Calculated properties

crystal, system, theory, "Ea of the reverse step, with the products adsorbed apart as the reference [eV]"
CH3CH2OH* dissociation to CH2CH2OH* and H* on Ir(111) with 1.9 preadsorbed methylcyclopentadienyl groups per nm², A = 1.61 nm², RPBE//rev-vdW-DF2, 0.96